| Crystal | Space group | Case | Method | Result |
|---|---|---|---|---|
| NbNi4 | I4/m | - | HSE06 | bulk modulus B_0 222 GPa |
| H2InI5 | P1 | - | rVV10 | volume 34.8 Å^3/atom |
| MgY2Ag | P4/mmm | - | r2SCAN | phonon-limited in-plane resistivity ρ_ab at 300 K 38.41 μΩ cm; phonon-limited electrical resistivity ρ_c at 300 K 49.85 μΩ cm; EPC constant λ 0.443; electronic mean free path at T = 300 K 3.777 nm |
| ordered Sc0.5Al0.5N | P3m1 | +2% biaxial strain in the (11-20) plane | r2SCAN | volume 12.7 Å^3/atom |